Relaxed structures from a DFT study of the reaction H* + H* → H2(g) (recombinative desorption) at a threefold atom at the trench's edge and the dimer atom that it bears (In-H and As-H) on otherwise clean InAs(001)-β2(2×4)

They can include metastable forms and reference structures, such as a clean host or a free molecule. Learned potentials proposed many of the starting structures, and made any amorphous part.

A slab (As56H26In44), relaxed in r2SCAN+rVV10 with the first 56 atoms held:
126
Lattice="17.2042 0 0 0 17.2042 0 0 0 25" pbc="T T F"
H 0.987 0 6
H 3.314 0 6
H 7.615 0 6
H 9.589 0 6
H 11.916 0 6
H 16.217 0 6
H 3.314 4.301 6
H 5.288 4.301 6
H 7.615 4.301 6
H 11.916 4.301 6
H 13.89 4.301 6
H 16.217 4.301 6
H 0.987 8.602 6
H 3.314 8.602 6
H 7.615 8.602 6
H 9.589 8.602 6
H 11.916 8.602 6
H 16.217 8.602 6
H 3.314 12.903 6
H 5.288 12.903 6
H 7.615 12.903 6
H 11.916 12.903 6
H 13.89 12.903 6
H 16.217 12.903 6
As 2.15 0 6.994
As 6.452 0 6.994
As 10.753 0 6.994
As 15.054 0 6.994
As 2.15 4.301 6.994
As 6.452 4.301 6.994
As 10.753 4.301 6.994
As 15.054 4.301 6.994
As 2.15 8.602 6.994
As 6.452 8.602 6.994
As 10.753 8.602 6.994
As 15.054 8.602 6.994
As 2.15 12.903 6.994
As 6.452 12.903 6.994
As 10.753 12.903 6.994
As 15.054 12.903 6.994
In 2.15 2.15 8.514
In 6.452 2.15 8.514
In 10.753 2.15 8.514
In 15.054 2.15 8.514
In 2.15 6.452 8.514
In 6.452 6.452 8.514
In 10.753 6.452 8.514
In 15.054 6.452 8.514
In 2.15 10.753 8.514
In 6.452 10.753 8.514
In 10.753 10.753 8.514
In 15.054 10.753 8.514
In 2.15 15.054 8.514
In 6.452 15.054 8.514
In 10.753 15.054 8.514
In 15.054 15.054 8.514
As 12.897 2.11 9.967
As 4.323 2.174 10.024
As 0.049 2.253 9.963
As 8.621 2.27 10.027
As 8.619 6.34 10.016
As 4.325 6.422 10.029
As 12.898 10.717 9.964
As 4.323 10.791 10.023
As 8.624 10.823 10.035
As 0.049 10.857 9.963
As 8.62 14.948 10.024
As 4.326 15.028 10.03
As 12.971 6.442 10.143
As 17.192 6.415 10.128
As 12.972 15.048 10.134
As 17.193 15.02 10.129
In 8.701 0.008 11.351
In 4.371 8.61 11.447
In 8.734 8.561 11.387
In 4.38 0.001 11.468
In 16.973 0.127 11.473
In 16.955 8.727 11.465
In 13.33 0.075 11.553
In 13.118 4.166 11.623
In 4.415 4.293 11.626
In 13.292 8.691 11.567
In 13.173 12.785 11.589
In 4.431 12.908 11.635
In 17.112 4.228 11.694
In 8.702 4.324 11.721
In 17.13 12.833 11.694
In 8.68 12.888 11.692
As 2.092 0.012 12.844
As 6.57 0.002 12.846
As 10.953 8.546 12.836
As 2.082 8.623 12.827
As 6.562 8.624 12.829
As 10.948 17.192 12.792
As 2.236 4.293 13.201
As 10.872 4.309 13.225
As 2.248 12.911 13.205
As 10.89 12.903 13.208
As 15.172 0.914 13.261
As 15.109 3.415 13.252
As 6.528 4.269 13.302
As 15.166 9.517 13.258
As 15.119 12.018 13.251
As 6.538 12.911 13.321
In 2.898 1.989 14.339
In 10.24 1.986 14.306
In 2.836 6.619 14.307
In 2.88 10.599 14.326
In 10.254 10.586 14.288
In 2.896 15.226 14.321
In 10.192 15.214 14.308
In 6.379 6.659 14.545
In 10.964 6.604 14.629
In 6.527 10.523 14.639
In 6.563 1.891 14.668
In 6.556 15.303 14.654
H 12.288 6.589 15.74
As 8.661 7.453 15.766
As 8.675 1.243 16.238
As 4.411 7.36 16.234
As 4.45 9.844 16.241
As 8.655 9.89 16.213
As 4.462 15.959 16.244
As 8.654 15.964 16.248
As 4.466 1.238 16.254
H 8.641 7.018 17.213
